Computed values

AlCuSiAs2S (C2221)
functional: r2SCANh
average volume per atom: 20.1 A^3/atom